Calculated properties

We ran DFT-PBEsol on KMgPCl6 [P312] (+3.6% biaxial (10-10) strain at constant perpendicular cell length) and found that its calculated smallest direct gap is 3.208 eV.

When Ti3NiN [Cmcm] is calculated with PET-OMat-S (machine-learned potential), the volume is 12.9 A^3/atom.

When BaPd2Sb [R-3m] is calculated with DFT-r2SCAN, the electronic density of states near the Fermi level (within about 0.2 eV) is 0.477 states/eV per atom, the mean magnitude of the group velocity on the Fermi surface is 5.412 10⁵ m/s, the Drude ħω_p (rms average over x, y and z) is 4.545 eV, the Drude ħω_p (ab-plane component) is 5.536 eV, the Drude plasma energy ħω_p along the c axis is 0.818 eV and the (ρλ)_avg over directions is 18.26 10⁻¹⁶ Ω m².

When RbLuRuH6 [F-43m] is calculated with HLE16, the electron band mass is 0.99 mₑ.

When YZnSi [I41md] (with the lattice vectors of LaZnSi) is calculated with N12, the electronic density of states near the Fermi level (within about 0.2 eV) is 0.437 states/eV per atom.

We ran M06-SX on GdMoN3 [Cmcm] and found that its max. atomic spin moment m_s is 6.894 Bohr magnetons.

We ran DFT-PBEsol on CsRbK2ZnAs2 [R3m] and found that its frequency of the lowest Γ-point optical mode (negative values denote imaginary frequencies) is 29.56 1/cm.

When HfRu2Ge [Fm-3m] is calculated with DFT-PBEsol (remark: without LO-TO splitting), the top zone-centre optical mode is 232 1/cm.